Calculated properties

G0W0@ωB97X-D3(BJ)//ωB97X-D3(BJ) gives gaseous ZrCl4(NMe3) (name: tetrachloro(trimethylamine)zirconium) (remark: not checked against measurements) an IE of occupied level 13, numbered from the top with degenerate levels merged of 21.0 eV, an IE of occupied level 14, numbered from the top with degenerate levels merged of 23.9 eV, an IE of occupied level 15, numbered from the top with degenerate levels merged of 24.0 eV, an IE of occupied level 16, numbered from the top with degenerate levels merged of 24.4 eV, an IE of occupied level 17, numbered from the top with degenerate levels merged of 29.9 eV and an IE of occupied level 18, numbered from the top with degenerate levels merged of 38.4 eV.

G0W0@ωB97X-D3(BJ)//ωB97X-D3(BJ) predicts that gaseous RuBr2 (name: ruthenium dibromide) (remark: not checked against measurements) has an IE of occupied level 13, numbered from the top with degenerate levels merged of 23.8 eV.